With GGA-PBEsol, we obtain for La6Sb3SeS2 (space group C2/m, monoclinic) an E_f of -1.6 eV/atom.
With GGA-PBEsol, we obtain for PdNi5 (space group Cmmm, orthorhombic) (remark: without LO-TO splitting) a highest Γ-point phonon frequency of 285 1/cm.